crystal  space group  theory  remark  alloy formation enthalpy from the P-62m parent compounds SrAgZn and SrCuZn [meV/atom]
Sr3Cu2AgZn3  P-62c, #190  DFT-PBEsol  doubtful: the cell and its end members may not have kept one structure  2.106